First-principles data

formula & system & functional & remark & reaction energy (each species adsorbed separately) [eV] \\
\hline
the reaction Ru(C6H6)(chd)* + O* → Ru(cyclo[CCHCHCHCHCH])(chd)* + OH* on Ru(10-15) & chd: 1,3-cyclohexadiene & r2SCAN+rVV10//rev-vdW-DF2 & this method puts whole depositions too far uphill & -1.62 \\
formation of cyclo[C(CCH$_{2}$)CHCH(O)CHCHCH]* and H* from cyclo[C(CHCH$_{2}$)CHCH(O)CHCHCH]* on the Mo(111) facet & - & rev-vdW-DF2 & not checked against measurements & 0.07 \\